DFT results

At the r²SCAN level, Mn3Ir (space group Cmcm, orthorhombic) shows a density of states at the Fermi energy including spin-orbit interaction of 0.46 per eV per atom and a spin-orbit-corrected cohesive energy E_coh of 4.37 eV per atom.
According to r²SCAN, MgAu6Sn (space group P4/mmm, tetragonal) has a density of states at the Fermi energy including spin-orbit interaction of 0.34 per eV per atom.